gaseous triethylantimony (SbEt3), C atom (bonded to 2 H, C and Sb; one of 3 alike), free molecule; RPBE ΔSCF on r2SCAN+rVV10 geometries (remark: its lab check passed, but lacked some of these elements); core-level C 1s binding energy (from the vacuum level, calibrated to one measured line) 289.63 eV; core-level C 1s binding-energy shift (relative to C bonded to 4 H in gaseous CH4) -1.21 eV